Simulation summary

amorphous InGaZnO4, O atom (bonded to 3 In; to 3 In and 1 Ga without the defect; 1.60 Å from the defect) at an O vacancy (charge +2; the missing O was bonded to 2 In and 1 Zn; nearest metals In at 1.9 Å, In at 2.3 Å, Zn at 2.4 Å, Ga at 3.4 Å and Ga at 3.5 Å)
functional: r²SCAN
remark: such values missed their lab check; a learned potential made the glass; includes a lasting rearrangement of the glass
quadrupole coupling C_Q of ¹⁷O: 5.80 MHz
field-gradient asymmetry η: 0.17

MoOBr4* → MoOBr3* + Br* on the Si-terminated (10-11) surface of hexagonal MoSi2
functional: optB88-vdW//rev-vdW-DF2
remark: the same calculation in rev-vdW-DF2 missed its lab check; the surface itself rearranges
activation barrier from the adsorbed reactant: 0.07 eV
energy of the transition state relative to the gas-phase reactant: -3.39 eV